Computed values

| Formula | Space group | Method | Result |
|---|---|---|---|
| Mn3Fe2Ti(PO4)6 | P1 | r2SCAN+U | principal EFG component Vzz at the Ti site -1.01 ×10²¹ V/m²; asymmetry parameter of the electric field gradient at Ti 0.71; modulus of the titanium nuclear quadrupole coupling e²Qq/h 6.05 MHz; Ti NQR frequency ν_NQR (highest line) 1.23 MHz |
| La2Pt9Ga | Cmmm | r²SCAN | modulus of the gallium nuclear quadrupole coupling e²Qq/h 36.9 MHz; Ga NQR frequency ν_NQR (highest line) 19.0 MHz |
| GdIrCu | Imma | r²SCAN | DOS(EF) (with SOC) 0.47 per eV per atom |
| ZnIn3Ga3Ge2 | P-62m | r²SCAN | hyperbolic window width 0.00 eV; average interband ε₂ between 800 and 2500 nm 93 |
| CsScCl2F2 | P4/mmm | r2SCAN+rVV10 | electron occupation of the 2p subshell per fluorine atom 5.6; centre of gravity of the occupied F 2p states with respect to the top of the valence band -3.28 eV |
| C13H14FIN2 | P-1 | r2SCAN+rVV10 | electron DOS mass mde 8.9 m0; conduction band effective density of states Nc at room temperature 6.7e+20 cm⁻³; CB1–CB2 separation 0.06 eV; effective mass of a hole (m*h) 28 m0; density of states effective mass of holes 13 m0; effective valence band density of states (300 K) 1.2e+21 cm⁻³ |
| Li4CuPu3Se8 | C2/m | r²SCAN | mean atoms-in-molecules (AIM) charge on Li 0.91 e; mean atoms-in-molecules (AIM) charge on Cu 0.63 e; mean atoms-in-molecules (AIM) charge on Pu 1.76 e; mean atoms-in-molecules (AIM) charge on Se -1.19 e |
| C4H6ON2S2 | P-1 | r2SCAN+rVV10 | effective hole mass along a direction 16 degrees from the crystallographic b axis 1.8 m0; hole effective mass mh* at 18° from the (100) normal 4.3 m0; hole effective mass at 4° from the c* axis 15 m0 |
| Y2Au4InGa3 | P-4m2 | r²SCAN | Fermi-level density of states 0.43 per eV per atom |
| Sr3PdZn3 | C2/m | r²SCAN | formation energy from the elements -0.36 eV/atom |
| SrYAuTe3 | Cmcm | r2SCAN+rVV10 | Bader volume averaged over Sr sites 20.4 Å3; Bader volume averaged over Y sites 16.2 Å3; Bader volume averaged over Au sites 25.9 Å3; Bader volume averaged over Te sites 39.5 Å3 |
| La6As2Te3S | C2/m | r2SCAN+rVV10 | plasma energy ħω_p 2.55 eV; r.m.s. Fermi speed 4.34 ×10⁵ m/s; ρλ 34.9 ×10⁻¹⁶ Ω m²; minimum plasma energy ħω_p 2.13 eV; Drude plasma energy (maximum over directions) 2.80 eV; resistivity × MFP along the best axis 29.4 ×10⁻¹⁶ Ω m² |
| CsMnAcBr6 | P-31c | r2SCAN+U+rVV10 | formation energy from the elements -1.86 eV/atom |
| MnSeO4 | Cmcm | r2SCAN+U | stiffness matrix element C44 37.9 GPa; stiffness matrix element C55 40.7 GPa; stiffness matrix element C66 25.9 GPa |
| V2AlB6 | P6/mmm | r²SCAN | volume per atom 8.0 A^3/atom |
| EuRu2Si2 | I4/mmm | r²SCAN | nearest-neighbour Ru–Si distance 2.37 Å; nearest-neighbour Eu–Ru distance 3.23 Å |
| Bi2Sn3S6 | C2/m | r2SCAN+rVV10 | energy above the convex hull 43 meV per atom; cohesive energy 3.53 eV/atom; ρ_calc 5.73 g cm⁻³; SOC-corrected formation energy -0.387 eV/atom |
| Y2Mo4Si3C3 | C2/c | r²SCAN | principal EFG component Vzz at the Y site -2.19 ×10²¹ V/m²; asymmetry parameter of the electric field gradient at Y 0.95 |
| Pr2MgPtO6 | P21/c | r²SCAN | electron effective mass along b 1.6 m0; electron effective mass at 10° from c* 2.2 m0; electron effective mass at 10° from the a axis 2.5 m0 |
| Ca3Ge5 | P-62m | r²SCAN | formation energy from the elements -0.56 eV/atom |
| RbIrHCl6 | Pm | r2SCAN+rVV10 | Neel temperature 49 K; molecular-field ordering temperature 106 K; Weiss constant θ -104 K; magnon band width 56 meV; largest spin-wave velocity 43 km/s; smallest spin wave velocity 2.1 km/s |
| Sc5MgPd4 | P4/mmm | r²SCAN | electron occupation of the 3d subshell per scandium atom 1.8; mean energy of the filled scandium 3d states measured from the Fermi level -2.13 eV; electron occupation of the 4d subshell per palladium atom 9.3; mean energy of the filled palladium 4d states measured from the Fermi level -3.71 eV |
| C20H30Cl2MnN8O4 | P-1 | HSE06 | calculated lowest direct bandgap 2.36 eV |
| Y3GaS6 | Cmc21 | r²SCAN | E(VB) − E(VB−1) 0.01 eV |